{"compound": "RhPt6Sn", "space_group": "P4/mmm", "method": "DFT-r2SCAN", "remark": "metallic, and in good metals electrons carry most of the heat", "bulk/shear modulus ratio": 3.98, "P-wave velocity V_P [km/s]": 4.12, "sound velocity v_T (shear mode) [km/s]": 1.79, "Debye-averaged speed of sound [km/s]": 2.02, "Debye temperature θ_D [K]": 240, "κ_ph,min [W/(m·K)]": 0.68}
{"compound": "PrSF", "space_group": "P4/nmm", "method": "DFT-r2SCAN", "bulk/shear modulus ratio": 1.99, "P-wave velocity V_P [km/s]": 5.51, "sound velocity v_T (shear mode) [km/s]": 3.02, "Debye-averaged speed of sound [km/s]": 3.37, "Debye temperature θ_D [K]": 380, "κ_ph,min [W/(m·K)]": 0.92}
{"compound": "cubic pyrochlore Y2Ge2O7", "method": "DFT-r2SCAN", "bulk/shear modulus ratio": 1.74, "P-wave velocity V_P [km/s]": 8.02, "sound velocity v_T (shear mode) [km/s]": 4.57, "Debye-averaged speed of sound [km/s]": 5.08, "Debye temperature θ_D [K]": 679, "κ_ph,min [W/(m·K)]": 1.9}
{"compound": "perovskite-type DyRh3B", "method": "DFT-r2SCAN", "remark": "metallic, and in good metals electrons carry most of the heat", "bulk/shear modulus ratio": 2.09, "P-wave velocity V_P [km/s]": 5.40, "sound velocity v_T (shear mode) [km/s]": 2.92, "Debye-averaged speed of sound [km/s]": 3.26, "Debye temperature θ_D [K]": 398, "κ_ph,min [W/(m·K)]": 1.1}